DFT results

harmonic transition-state theory on optB88-vdW//rev-vdW-DF2 predicts that the reaction Al(CH3CH(CH2)CH3)I* → AlI* + CH3CH(CH2)CH3* on Al/Cu-terminated η2-CuAl(001) (axes b < c < a) (remark: the same calculation in rev-vdW-DF2 missed its lab check on barriers) has a log10 of the rate constant of the forward reaction in s⁻¹ at 200 °C of 6.2, a log10 of the rate constant of the forward reaction in s⁻¹ at 300 °C of 7.3, a log10 of the rate constant of the forward reaction in s⁻¹ at 400 °C of 8.0 and a log₁₀(k_−1/s⁻¹), reverse step, per site with θ = 1 for each reacting adsorbate, T = 300 °C of 5.7. harmonic transition-state theory on RPBE//rev-vdW-DF2 predicts that the formation of Rh(CH2CHCH2)2* and CH2CHCH2* from Rh(CH2CHCH2)3* on rhodium (211) precovered with CO at an areal density of 7.3 × 10¹⁴ cm⁻² (1.78 nm² surface supercell) (remark: an adsorbed state may be short-lived; may be too fast, as any rise to the separated fragments isn't counted; the reactant is unbound in this method, so this means little) has a log10 of the rate constant of the forward reaction in s⁻¹ at 200 °C of 11.9, a log10 of the rate constant of the forward reaction in s⁻¹ at 300 °C of 12.0 and a log10 of the rate constant of the forward reaction in s⁻¹ at 400 °C of 12.1.